Simulation summary

Formula & Symmetry & Functional & Calculated band-gap energy [eV] \\
\hline
BaPt2P3 & P2_1/c & GW (G₀W₀@HSE06) & 0.53 \\
K3InC12O12F18 & P-3 & HSE06 & 6.87 \\